DFT (PBEsol) run on CuGaGe3 (P3121) (remark: doubtful) finished: ΔE_mix vs. P3121 CuGe4 and P3121 CuGa4 = -4.017 meV/atom